Calculated properties

DFT-LDA run on tetragonal Co-Ni-Ga compound Co2NiGa (P4/mmm) finished: calculated energy band gap = 0.00 eV
HSE06@PBE run on anatase-type SnO2 (I41/amd) finished: calculated energy band gap = 3.25 eV; vs observed: SnO2 (P42/mnm): band gap = 3.62 eV (300 K)
HSE06 hybrid DFT run on monoclinic Ag2CdSiSSe3 (Cm) finished: calculated energy band gap = 1.54 eV
HSE06+D3 run on monoclinic Ge2HCl5 (P21/c) finished: calculated energy band gap = 5.15 eV
DFT-LDA run on rhombohedral Li-Ca-Bi compound Li4CaBi2 (R-3m) finished: calculated energy band gap = 0.51 eV
HSE06 hybrid DFT run on orthorhombic Ti-Co-Ni-Al compound Ti2Co3NiAl10 (Amm2), -1.6% uniaxial strain along [010] finished: calculated energy band gap = 0.00 eV
DFT (PBEsol) run on FeGeAl (I4mm) finished: calculated energy band gap = 0.00 eV
r2SCAN+rVV10 run on Ga2STe2 (C2/m), +3.6% shear strain between [001] and [010] finished: calculated energy band gap = 1.11 eV
evGW0@r2SCAN run on cubic CTe2 (carbon ditelluride) (Pa-3) finished: calculated energy band gap = 2.64 eV
M08-SO run on Ga2Al3BAs6 (Cm), +2.4% biaxial strain in the (010) plane finished: calculated energy band gap = 3.33 eV
r2SCAN+rVV10 run on 3R-molybdenum disulfide, +4.5% shear strain between [1-100] and [0001] finished: calculated energy band gap = 1.07 eV
HSE06 hybrid DFT run on rhombohedral sodium dysprosium oxide NaDyO2 (R-3m) finished: calculated energy band gap = 0.00 eV
DFT (PBEsol) run on tetragonal uranium osmium carbide U2OsC2 (I4/mmm), +2.4% biaxial strain in the (001) plane finished: calculated energy band gap = 0.00 eV
M06-SX run on rhombohedral CdS (cadmium sulfide) (R-3m) finished: calculated energy band gap = 2.10 eV; vs observed: CdS (P63mc): band gap = 2.4 eV (295 K)
HSE06 hybrid DFT run on rhombohedral Ga6BAs7 (R3m) finished: calculated energy band gap = 0.65 eV
DD-PBE0 run on tetragonal beryllium cadmium telluride BeCd4Te5 (I-4) finished: calculated energy band gap = 1.82 eV
HSE06 hybrid DFT run on monoclinic Ag2CdGeSe3Te (Cm) finished: calculated energy band gap = 0.69 eV
PBE0 run on orthorhombic P2S3 (diphosphorus trisulfide) (Pnma) finished: calculated energy band gap = 2.07 eV
N12 run on Ni6CuGe (P-6m2), +1% uniaxial strain along [1-100] finished: calculated energy band gap = 0.00 eV
MS2 run on HfCuSi2 (P4/nmm) finished: calculated energy band gap = 0.00 eV
PBEsol+D3 run on monoclinic gallium aluminum phosphide Ga2AlP3 (Cm), at 3 GPa finished: calculated energy band gap = 1.39 eV
evGW@r2SCAN run on monoclinic hafnium aluminum fluoride HfAl2F8 (C2/m), +1% biaxial strain in the (010) plane finished: calculated energy band gap = 7.60 eV
DFT-LDA run on cubic Tl (thallium) (Im-3m) finished: calculated energy band gap = 0.00 eV; vs observed: Tl (hexagonal): band gap = 0 eV (metallic, no gap)
B3LYP run on tetragonal MgLi2SiS4 (I-42m) finished: calculated energy band gap = 4.85 eV
revTPSS run on trigonal tantalum tungsten nitride TaWN2 (P-3m1), on the lattice of TaNbN2 finished: calculated energy band gap = 0.00 eV
HSE06 hybrid DFT run on cubic manganese gold cobalt germanide MnAuCoGe (F-43m) finished: calculated energy band gap = 0.00 eV
r2SCAN+SOC run on tetragonal Mg-Ru-In compound Mg5Ru4In (P4/mmm) finished: calculated energy band gap = 0.00 eV
HSE06 hybrid DFT run on Sb4MnSe8 (R-3m), +0.8% biaxial strain in the (0001) plane finished: calculated energy band gap = 0.00 eV
HSE06 hybrid DFT run on trigonal barium niobium iron sulfide Ba3NbFe2S9 (P-3m1), at 2 GPa finished: calculated energy band gap = 0.00 eV
HSE06 hybrid DFT run on orthorhombic YAuOSe (Cmme) finished: calculated energy band gap = 1.30 eV
AM05 run on Pt5AgP (P4/mmm) finished: calculated energy band gap = 0.00 eV
HSE06 hybrid DFT run on Sr3Zr2O7 (I4/mmm) finished: calculated energy band gap = 4.78 eV